LAK on r²SCAN geometries run on amorphous InGaZnO4, Ga atom (bonded to 4 O; 2.81 Å from the defect) at interstitial H (charge +1; as a hydroxyl; nearest metals In at 2.4 Å, In at 2.7 Å, Zn at 2.8 Å, Ga at 2.8 Å and In at 2.9 Å) (remark: such values missed their lab check; a learned potential made the glass) finished: quadrupole interaction constant C_Q of the ⁷¹Ga nucleus = 9.9 MHz